First-principles data

r2SCAN+rVV10 run on bare TiN (100) substrate, surface Ti atom (bonded to 5 N and H; 0.1 Å below the adsorbate-free surface's top heavy atom; one of 2 alike) beside intact adsorbed SiH2, coverage 0.86 per nm² finished: shortest bond length Ti-N = 2.05 Å, longest bond length Ti-N = 2.19 Å, bond length Ti-H = 2.05 Å
r2SCAN+rVV10 run on hydroxylated anatase TiO₂(001) surface (4.7 terminal OH/nm²), Ti atom (in C6H16N2Ti; bonded to 2 N, and to 2 O of the surface) of the adsorbed product of the step O-H* + O-Ti(NEtMe)3* → (O)2Ti(NEtMe)2* + HNEtMe (earlier: Ti(NEtMe)4 binds at O-H and loses NEtMe as HNEtMe), coverage 0.78 per nm² (remark: the real surface's full reconstruction is left out; the product may have lower forms) finished: shortest bond length Ti-N = 1.86 Å, longest bond length Ti-N = 1.88 Å, shortest bond length Ti-O (to the surface) = 1.88 Å, longest bond length Ti-O (to the surface) = 1.91 Å, height above the adsorbate-free surface's top heavy atom = 1.0 Å